Calculated properties

crystal & space group & case & theory & remark & resonant phonon-scattering frequency [THz] \\
\hline
4H-silicon carbide & - & arsenic substitutional on silicon, 4H polytype, quasicubic silicon site, +1 charge state & HSE06 (partly with r²SCAN force constants) + T-matrix & not checked against measurements; the defect's scattering is probably a little low; a weak resonance can come from the cell's size & 6.5 \\
silicon-I & - & interstitial nitrogen, electrically neutral, paramagnetic with 1 unpaired e⁻ & r²SCAN + T-matrix & not checked against measurements; leaves out scattering by the defect's spin or reorientation & 3.4 \\
zinc blende indium phosphide & - & magnesium substitutional on indium, charge state -1 & PBEsol (partly with r²SCAN force constants) + T-matrix & not checked against measurements; the defect's scattering is probably a little low; a weak resonance can come from the cell's size; the change in the bonds probably reaches beyond the atoms calculated & 2.8 \\
β-silicon nitride & P6_3/m & calcium substitutional on silicon, charge state -2 & HSE06 (partly with r²SCAN force constants) + T-matrix & not checked against measurements; the defect's scattering is probably a little low; a weak resonance can come from the cell's size; this method makes the pure crystal's conductivity far too high & 2.8 \\
cubic diamond (carbon) & - & substitutional chromium dopant, uncharged, 2 unpaired e⁻ & HSE06 (partly with r²SCAN force constants) + T-matrix & not checked against measurements; leaves out scattering by the defect's spin or reorientation; from a small supercell, whose images affect the defect strongly & 7.1 \\
BN & F-43m & In on B's site, neutral & r²SCAN + T-matrix & not checked against measurements & 5.3 \\
indium gallium zinc oxide & R3m & vanadium substitutional on zinc, ordered cell, defect charge +3 & r²SCAN + T-matrix & not checked against measurements; the defect's scattering is probably a little low; a weak resonance can come from the cell's size; the real, disordered material conducts heat much less well & 2.0 \\
zinc blende Ge0.5Si0.5 & F-43m & hafnium substitutional on silicon, modeled as ordered, uncharged defect & HSE06 (partly with r²SCAN force constants) + T-matrix & not checked against measurements; from a small supercell, whose images affect the defect strongly; the real, disordered material conducts heat much less well & 1.7 \\